First-principles data

| crystal | symmetry | system | method | remark | formation energy [eV] |
|---|---|---|---|---|---|
| Cs2TlCl5 | I4mm | neutral Tl vacancy, 32-atom cell, from the pure elements | BEEF-vdW | doubtful: it includes the strain energy of another functional's geometry | 3.8 |
| Pd5CuSn2 | Pbam | neutral Sn-on-Pd antisite (site 2 of 3), 32-atom cell, from the pure elements | r²SCAN+SOC | doubtful: it includes the strain energy of another functional's geometry | 1.4 |
| PdTl2F5 | P4/mmm | neutral palladium self-interstitial, 32-site supercell, all Δμ = 0 relative to the elemental phases | MACE-MPA-0 (machine-learned potential) | - | 1.2 |
| TlCr5S8 | C2/m | neutral sulfur vacancy (site 1 of 4), 28-site supercell, all Δμ = 0 relative to the elemental phases | DFT-PBEsol | not the ground state; doubtful: it relaxed to a cell whose proportions differ from the given one's by over 8% | 3.0 |
| Ta5W4Pd | P4/mmm | neutral tungsten vacancy (8-fold site), 40-site supercell, all Δμ = 0 relative to the elemental phases | DFT-r2SCAN | - | 3.4 |
| SnHf2MoS8 | C2/m | neutral tin antisite on the hafnium site, 24-site supercell, all Δμ = 0 relative to the elemental phases | DFT-PBEsol | - | 3.6 |
| NbWIr6 | P-6m2 | neutral hydrogen in an interstitial position, 24-site supercell, all Δμ = 0 relative to the elemental phases | DFT-HSE06 | doubtful: it includes the strain energy of another functional's geometry | 0.8 |
| ScCo2NiC | P4/mmm | neutral cobalt antisite on the scandium site, 30-site supercell, all Δμ = 0 relative to the elemental phases | DFT-PBEsol | - | 3.0 |
| ordered ScTe0.5Se0.5 | P-6m2 | neutral scandium vacancy, 36-site supercell, all Δμ = 0 relative to the elemental phases | DFT-r2SCAN | - | 0.5 |
| Y8Si5As | I-4 | neutral yttrium vacancy (site 1 of 2), 28-site supercell, all Δμ = 0 relative to the elemental phases | DFT-r2SCAN | - | 2.8 |
| MoRh7 | Fm-3m | neutral carbon in an interstitial position, 32-atom supercell, Rh-rich conditions | DFT-r2SCAN | - | 1.0 |
| LaYMn4Si4 | P4/mmm | neutral Mn-on-Si antisite (4-fold site), 30-atom cell, from the pure elements | DFT-r2SCAN | doubtful | 2.1 |
| Ga2NP | Cm | neutral lithium in an interstitial position, 24-site supercell, all Δμ = 0 relative to the elemental phases | MACE-MPA-0 (machine-learned potential) | - | -0.4 |
| Y3CoAl3Si2 | P31m | neutral cobalt antisite on the silicon site, 27-site supercell, all Δμ = 0 relative to the elemental phases | DFT-PBEsol | - | 1.5 |
| Cs2Cd2SPo2 | C2/m | neutral cadmium antisite on the polonium site, 28-site supercell, all Δμ = 0 relative to the elemental phases | DFT-HSE06 | doubtful: it includes the strain energy of another functional's geometry | 2.7 |
| Zr5Ti3N8 | P2/m | neutral Zr-on-Ti antisite (site 2 of 3), 32-atom cell, from the pure elements | r²SCAN+D3(BJ)-ATM | - | 0.0 |
| alpha-Mn2O3 | Ia-3 | neutral oxygen vacancy, 40-atom supercell, O-rich conditions | DFT-r2SCAN | - | 3.6 |
| ordered YSc2.5In0.5N4 | C2/m | neutral scandium vacancy (site 3 of 3), 32-site supercell, all Δμ = 0 relative to the elemental phases | MACE-MPA-0 (machine-learned potential) | - | 7.2 |
| Ga6Al2NP7 | Pm | neutral phosphorus vacancy (site 5 of 7), 32-site supercell, all Δμ = 0 relative to the elemental phases | MACE-MPA-0 (machine-learned potential) | - | 2.4 |
| Hf5ZrN5 | C2/m | neutral oxygen in an interstitial position, 44-site supercell, all Δμ = 0 relative to the elemental phases | SevenNet-l3i5 (machine-learned potential) | - | -4.8 |
| TiPd5Si | P4/mmm | neutral palladium vacancy (11-fold site), 28-site supercell, all Δμ = 0 relative to the elemental phases | DFT-r2SCAN | - | 2.2 |
| LaInF6 | Fm-3m | neutral hydrogen in an interstitial position, 32-site supercell, all Δμ = 0 relative to the elemental phases | DFT-HSE06 | doubtful: it includes the strain energy of another functional's geometry | 2.3 |
| VMo3Ga2C2 | P3m1 | neutral C-on-Ga antisite (next to 6 Ga and 6 Mo), 32-atom cell, from the pure elements | DFT-PBEsol | - | 3.5 |
| PtPd3In4 | R-3m | neutral palladium antisite on the indium site (next to 7 Pd and 1 Pt), 32-site supercell, all Δμ = 0 relative to the elemental phases | DFT-PBEsol | doubtful | 0.2 |
| Ta3Mn | Pm-3n | neutral Mn vacancy, 32-atom cell, Mn-rich | r²SCAN-L | doubtful: it includes the strain energy of another functional's geometry | 3.2 |
| HfZr2TaSe8 | P2/m | neutral selenium vacancy (site 2 of 4), 24-site supercell, all Δμ = 0 relative to the elemental phases | DFT-HSE06 | doubtful: it includes the strain energy of another functional's geometry | 3.5 |
| Ti2RuRh | Fm-3m | neutral H interstitial, 32-atom cell, from the pure elements | DFT-PBEsol | - | 0.1 |
| La2AgZn3Ga4 | P-4m2 | neutral zinc vacancy (4-fold site), 30-site supercell, all Δμ = 0 relative to the elemental phases | DFT-PBEsol | - | 1.8 |
| ScPt5P | P4/mmm | neutral scandium antisite on the platinum site (11-fold site), 28-site supercell, all Δμ = 0 relative to the elemental phases | DFT-PBEsol | - | -0.4 |
| CoPtNi3Al3 | Pm | neutral Ni vacancy (site 1 of 3), 24-atom cell, from the pure elements | DFT-r2SCAN | - | 0.9 |
| YPd2Si | P6_3/mmc | neutral palladium self-interstitial, 32-site supercell, all Δμ = 0 relative to the elemental phases | DFT-PBEsol | - | -0.3 |
| Mg3Cd3S5Se | Pm | neutral Cd vacancy (next to 3 S and 1 Se), 24-atom cell, from the pure elements | PBEsol+D3(BJ) | doubtful: it includes the strain energy of another functional's geometry | 4.2 |